Calculations on Ag at infinite dilution in Al3Hf3C5 (No. 194) with DFT (r2SCAN) (remark: it replaces Al; with a chemical potential of -0.42 eV for the replaced atom) yield a heat of solution ΔH_sol from the pure element of 2.73 eV.